DFT results

When Er on Si's site in diamond cubic Si (space group Fd-3m) (charge -1, Er relaxed off the site, no free-carrier scattering, 1e20 defects/cm³) is calculated with r²SCAN + T-matrix and Boltzmann transport (remark: this method missed its lab check on dopants that give free carriers; rough, as an atom is too loosely held to be harmonic), the average phonon-defect scattering rate at 1 THz due to force-constant changes only is 1.2 ns⁻¹, the average phonon-defect scattering rate at 1.5 THz due to force-constant changes only is 20 ns⁻¹, the average phonon-defect scattering rate at 2 THz due to force-constant changes only is 330 ns⁻¹, the average phonon-defect scattering rate at 3 THz due to force-constant changes only is 100 ns⁻¹, the average phonon-defect scattering rate at 4 THz due to force-constant changes only is 200 ns⁻¹ and the average phonon-defect scattering rate at 6 THz due to force-constant changes only is 150 ns⁻¹.
When an oxygen vacancy (V_{O}) in cassiterite (tin dioxide) (charge +1, spin 1/2, about C2v symmetry, nucleus: Sn with 6 O at 2.06 to 2.08 Å, 3.76 Å from the atom with the most spin, mean of 2 alike) is calculated with PBEsol on HSE06 geometries, the Voronoi atomic spin population ρ is 0.004 electrons.
We ran optB88-vdW//r²SCAN+rVV10 on the reaction O-H* + Ru(C6H6)(chd) → O-Ru(C6H6)(chd·H)* (Ru(C6H6)(chd) = (benzene)(1,3-cyclohexadiene)ruthenium) at a full inhibitor layer of bis(dimethylamino)dimethylsilane (bound by SiMe2(NMe2)2 + H* → SiC4H12N* + C2H7N; 0.7 per nm²) on methylated a-SiO2 slab modeling SiOCH, bearing 2.8 Si-CH3 groups and 1.4 OH groups per nm² (A = 1.45 nm² per cell) (remark: not checked against measurements; a spectator ligand has slipped on or left its metal; one patch of a glass that a learned potential made; the slab may have a lower form) and found that its ETS − E(separated reactants) is 1.13 eV, its activation barrier from the adsorbed state is 2.02 eV and its inhibitor-induced shift in transition-state energy (inhibited minus uninhibited surface, each at its best site) is 1.16 eV.
We ran ωB97M-V//ωB97X-D3(BJ) on gaseous ZnF(OH) (name: fluoro(hydroxo)zinc) and found that its Zn 4s weight in the excess-electron MO of the relaxed anion is 59 %, its O 2p weight in the excess-electron MO of the relaxed anion is 8 %, its F 2p weight in the excess-electron MO of the relaxed anion is 6 %, its excess-electron orbital weight outside the occupied free-atom shells (relaxed anion) is 23 % and its r_rms of the extra electron's orbital in the relaxed anion is 2.0 Å.
When SrTiO3 perovskite (2 In_Ti + 1 O vacancy per 8 f.u.) (stress-free P1 cell, most stable ordering found, pseudocubic frame with a ≤ b ≤ c, single-domain state at 0 K, strain held fixed) is calculated with r²SCAN+rVV10 with PBEsol's Born charges and ε∞ (remark: this method missed its lab check; the cell is polar, so this may be a frozen ferroelectric's response; omits the quantum motion that keeps real SrTiO3 non-polar), the ⟨εs⟩ is 95.1, the static εr (E ∥ a) is 139, the static relative permittivity along the b axis is 101 and the static relative permittivity along the c axis is 45.3.
When gaseous TaClBr3 (name: tribromochlorotantalum) is calculated with CCSD(T)//ωB97X-D3(BJ) (remark: not checked against measurements), the first vertical ionization energy is 7.18 eV, the adiabatic IE is 6.94 eV, the vertical electron affinity EA_v is 1.73 eV, the adiabatic EA is 2.05 eV and the anion VDE is 2.32 eV.
When an O vacancy near the interface of amorphous HfO2 on amorphous InGaZnO4 (6.7 Å into the amorphous InGaZnO4 from interface 2, total charge +1, reaction: H in the O vacancy → the vacancy + H on a nearby anion) is calculated with r²SCAN + harmonic transition-state theory (remark: one path at one site in one model; only H's modes are counted; no tunnelling; not checked against measurements), the kH/kD for the forward reaction at 125 °C is 2.0, the kH/kD for the forward reaction at 400 °C is 1.6, the kinetic isotope effect on the reverse rate constant, kH/kD, at 125 °C is 5.2 and the kinetic isotope effect on the reverse rate constant, kH/kD, at 400 °C is 2.7.
When Ni/Si-terminated NiSi(111) with adsorbed CH3CH(CH3)NCHCHNC(CH2)CH3 is calculated with detailed balance with unit sticking on rev-vdW-DF2 (remark: this method missed its lab check on binding energies), the base-10 logarithm of the desorption rate constant in s⁻¹ at 200 °C is -23.2, the base-10 logarithm of the desorption rate constant in s⁻¹ at 300 °C is -15.5 and the base-10 logarithm of the desorption rate constant in s⁻¹ at 400 °C is -10.1.
We ran r²SCAN+rVV10 on a free-standing (011) film of 8 cation layers cut from monoclinic (P21/c) HfO2 (with 1 × (3 O replaced by 2 N) on each face per 37 Å² cell) (remark: not checked against measurements) and found that its mean effective coordination number CN_eff for cation plane 1 from the top surface and its counterpart from the bottom surface is 4.8, its mean effective coordination number CN_eff for cation plane 2 from the top surface and its counterpart from the bottom surface is 6.1, its mean effective coordination number CN_eff for cation plane 3 from the top surface and its counterpart from the bottom surface is 6.7 and its mean effective coordination number CN_eff for cation plane 4 from the top surface and its counterpart from the bottom surface is 6.7.
When the gas-phase reaction AlH2(N(CH3)2) → AlH2 + N(CH3)2 is calculated with r²SCAN-D4//PBE0-D3(BJ) (remark: not checked against measurements), the 298 K enthalpy of reaction is 371.0 kJ mol⁻¹.
When a free pair of neutral antimony and rhenium atoms (energetically lowest electronic state obtained) is calculated with scalar-relativistic r²SCAN, the HOMO level at 1.5 Å separation is -4.82 eV, the HOMO level at 1.6 Å separation is -4.50 eV, the HOMO level at 1.8 Å separation is -5.36 eV, the HOMO level at 2 Å separation is -4.42 eV, the HOMO level at 2.2 Å separation is -4.36 eV and the HOMO level at 2.4 Å separation is -4.08 eV.
When an isolated pair of neutral Tc and La atoms (lowest electronic state found, classical scattering by the repulsive part of the potential, by centre-of-mass energy) is calculated with scalar-relativistic ωB97M-V (remark: not checked against measurements), the σm at 100 eV is 5.02 Å², the σm at 300 eV is 3.42 Å², the σm at 1000 eV is 1.96 Å² and the σm at 3000 eV is 1.07 Å².
When gaseous B(OEt) (name: ethoxoboron) is calculated with PBE0-D3(BJ)//ωB97X-D3(BJ) (remark: not checked against measurements), the first vertical ionization energy is 8.88 eV, the adiabatic IE is 8.60 eV, the adiabatic electron affinity (anion is a weakly bound complex of fragments) is 0.84 eV and the VDE of the anion (dissociated into weakly bound fragments) is 2.62 eV.
When the surface reaction CCCCC_ads → CCC_ads + C2_ads over Ru(0001) is calculated with rev-vdW-DF2 (remark: the barrier may be too low, as DFT didn't follow the whole path), the breaking C–C bond length in the transition state is 2.01 Å, the absolute value of the transition-state imaginary frequency, frozen slab is 215 cm-1, the q_ads(TS), net Bader charge is -1.74 e and the E_ZPE(TS) − E_ZPE(IS) is -0.04 eV.
When interstitial magnesium (Mg_{i}) in tetragonal barium titanate (space group #99) is calculated with r²SCAN with HSE06 band edges (remark: the perfect host is probably unstable at 0 K; a lower state may be missing; a further charge may be stable), the maximum stable charge state, q_max is 2 e and the lowest value of q among the stable charge states is 0.00 e.
When interstitial Si in RhSi (space group Pnma) is calculated with r²SCAN (remark: may depend on the cell's size), the ΔV_rel, 192-site supercell is 14.8 Å^3, the shortest defect–Si distance is 2.28 Å and the Q_Bader(Si), defect atom is 0.70 e.